Computed values

1. NbPd6Ga [P4/mmm]: DFT-r2SCAN average DOS within approximately ±0.2 eV of the Fermi level 0.232 states/eV per atom
2. Mg4NiTl [I422]: PET-OMat-S (machine-learned potential) stiffness matrix element C44 19.66 GPa, Poisson's ratio (Voigt–Reuss–Hill average) 0.359
3. Ba2SiS4 (barium thiosilicate) [Ama2]: DFT-PBEsol softest optical mode frequency at q = 0 (negative if unstable) 37.58 cm⁻¹, ε_∞ (isotropic average) 4.893, long-wavelength index of refraction (isotropic average) 2.212
4. CaSc2Pd3 [P4/mmm]: DFT-PBEsol compression modulus 90 GPa